DFT results

formula	space group	case	lab value	method	remark	ionization potential [eV]
Hg2Zn3S4Se	Cm	(010) face, 3.9 Å film	-	BEEF-vdW	-	6.1
zirconium germanate	P21/c	(010) face, 7.0 Å film	-	PBEsol	-	7.4
VCdI4	C2/m	sheet, 1 layer	-	HSE06+D3	-	6.3
LuSeO3F	P21/m	(010) face, 13.8 Å film	-	r2SCAN	-	7.0
Sr2Zn3O5	Immm	(010) face, 4.2 Å film	-	HSE12s	-	5.8
antimony telluride	P-3m1	ultrathin sheet, 3 layers	-	r²SCAN+D3(BJ)	-	4.8
Ba2EuReO6	Fm-3m	(110) face, 8.9 Å film	-	HSE06	not the ground state	3.6
MgCdHg3Te5	Imm2	(010) face, 4.6 Å film	-	HSE06	-	5.7
PbB2Se4	I422	(100) surface, 3.7 Å film	-	r2SCAN	-	5.4
CdZn2SeTe2	I-4m2	(100) face, 6.4 Å film	-	r²SCAN+D4	-	5.4
K3F2Br	Immm	(100) face, 8.5 Å film	-	PBEsol	-	5.1
Al5AsSb4	Imm2	(100) face, 4.3 Å film	-	HSE06	-	5.7
yttrium oxide	-	film with its surfaces parallel to the (001) planes, about 13 Å thick, with Sc for the outermost Y	-	LDA	-	5.7
MgCuP	P-62m	(10-10) face, 21.7 Å film	-	r2SCAN	-	2.9
Al4PAsSb2	P3m1	(11-20) face, 8.3 Å film	-	optB88-vdW	-	5.2
NaAcPo2	R-3m	(11-20) face, 12.0 Å film	-	r2SCAN	-	4.2
NaIrS2	P-3m1	(10-10) surface, 15.7 Å film	-	HSEsol	-	5.1
LiAgC2	P-6m2	(11-20) face, 3.8 Å film	-	optB88-vdW	-	6.6
Cs2CuAuCl2Br4	I4/mmm	(100) face, 3.7 Å film	-	r2SCAN	-	5.3
CdHg4Se2Te3	I-4m2	(100) face, 9.0 Å film	-	HSEsol	-	5.6
AgTlS	Pnma	(010) face, 6.5 Å film	-	r2SCAN	-	5.0
molybdenum ditelluride	P63mc	ultrathin sheet, 2 layers	MoTe2 (P63/mmc): ionisation energy 4.9 eV ((0001) face, photoemission)	LDA	-	5.2
GaAl3P3As	P3m1	(11-20) face, 5.8 Å film	-	r2SCAN	-	5.9
boron monoselenide	P-3m1	ultrathin sheet, 1 layer	-	rVV10	-	5.9
MgCd2ZnS4	R3m	(11-20) face, 4.0 Å film	-	r2SCAN	-	6.3
RhSbSe4	-	sheet	-	WC	-	5.6
Hf4VS8Se2	Cm	ultrathin sheet, 2 layers	-	HISS	doubtful: the reference from which the result counts may be unsound	6.9
Ba2SiO2S2	P21/m	(010) surface, 6.1 Å film	-	r²SCAN+D4	-	5.4
SrAuBi	F-43m	(110) face, 10.0 Å film	-	PBEsol	-	3.1
AlBP2	Pmn21	(100) face, 8.6 Å film	-	r2SCAN	-	5.5
Ta2NbO6	P42/mnm	(100) face, 9.9 Å film	-	PBEsol	-	5.0
MgMnF4	C2/c	(001) face, 3.6 Å film	-	PBEsol	-	5.8